Q: What does r²SCAN give for manganese on Al sites in the RuAl(110) / Ti-terminated TiN(111) coincidence interface (one solute atom per 1.64 nm², matched at 13:21 surface cells, rotated by 11.3°, TiN strained by 1.7% and -1.2%) (remark: not checked against measurements; an idealized interface, with no sites tried inside the TiN; the conductor would break within itself first)?
A: The free-surface segregation energy from a substitutional site in bulk RuAl (negative if bound) (solute on the RuAl fracture surface) is -0.09 eV.

Q: What does r²SCAN give for Cl replacing Al at the coincidence interface between RuAl(110) and Ti(0001) (one solute atom per 1.26 nm², matched at 10:18 surface cells, rotated by 5.3°, Ti strained by -2.2% and -4.2%) (remark: not checked against measurements; an idealized interface, with no sites tried inside the Ti; the conductor would break within itself first)?
A: The free-surface segregation energy from a substitutional site in bulk RuAl (negative if bound) (solute on the Ti fracture surface) is -4.91 eV.